DFT results

Formula	Symmetry	Method	Result
Hg2TcZr3	P4/mmm	r2SCAN	d_NN(Zr–Tc) 2.83 angstrom; d_NN(Zr–Hg) 3.06 angstrom
NaYTe4O10	P42/nbc	r2SCAN	d_NN(Te–O) 1.86 angstrom; d_NN(Na–O) 2.27 angstrom; d_NN(Y–O) 2.34 angstrom